compound; space group; case; theory; remark; result
KCaSn2O6; Cmmm; -; DFT (PBEsol); -; density of states within about 0.2 eV of the Fermi level 0.673 states/eV per atom
W2C; P-31m; (11-20) in-plane biaxial strain of +2%; AM05; -; "density of states within about 0.2 eV of the Fermi level 0.591 states/eV per atom; energy relative to the unstrained cell 18.55 meV/atom; mean in-plane stress, positive in tension 11.81 GPa"
RbCrS2O8; P-3; -; CHGNet 0.3.0 (machine-learned potential); -; "shear modulus (Hill average) 18.11 GPa; Young's modulus (Hill average) 43.05 GPa; elastic constant C11 53.08 GPa; elastic constant C12 7.45 GPa; elastic constant C13 14.54 GPa; elastic constant C33 31.32 GPa"
NaAc2FeSe6; Fm-3m; -; r2SCAN+rVV10; -; net magnetic moment 0.32 μB per atom
GaAl3Sb4; P-43m; -; GLLB-SC; -; hole mass (harmonic mean over directions) 0.172 m_e
NbMoSiC3; P3m1; P3m1 configuration, 21% heteroatomic pairs; DFT (PBEsol); doubtful: a label or description may not fit the structure that was computed; "density of states within about 0.4 eV of the Fermi level 0.474 states/eV per atom; energy relative to the P3m1 order with 14% unlike pairs 2.580 meV/atom"
CsCl-type ScAg; -; -; DFT (PBEsol); -; "density of states within about 0.2 eV of the Fermi level 0.859 states/eV per atom; mean Fermi velocity 4.347 10⁵ m/s; shear modulus (Hill average) 30.71 GPa; Young's modulus (Hill average) 82.93 GPa; elastic constant C11 112.9 GPa; elastic constant C12 81.83 GPa"
hcp Ni; -; +1.5% axial strain in the [0001] direction; MEAM (force field); -; "energy relative to the unstrained cell 2.483 meV/atom; uniaxial stress, positive in tension 4.814 GPa"